{"formula": "a-Ta2O5 with OH coverage of 4.7 nm⁻²", "case": "Ta atom (in Cl4Ta; bonded to 4 Cl, and to O of the surface) of the adsorbed product of the step O-H* + TaCl5 → O-TaCl4* + HCl, adsorbed at an areal density of 0.79/nm²", "xc": "r²SCAN ΔSCF on r²SCAN+rVV10 geometries", "remark": "not checked against measurements; one small patch, and a learned potential made the glass; the surface is metastable, as it has a lower form; the product may have lower forms; less sure for a transition metal in a compound", "core-level Ta 4f7/2 binding-energy shift (relative to Ta bonded to 5 Cl in gaseous TaCl5) [eV]": -2.45, "initial-state part of the Ta 4f7/2 shift (relative to Ta bonded to 5 Cl in gaseous TaCl5) [eV]": -1.53, "final-state (screening) part of the Ta 4f7/2 shift (relative to Ta bonded to 5 Cl in gaseous TaCl5) [eV]": -0.92}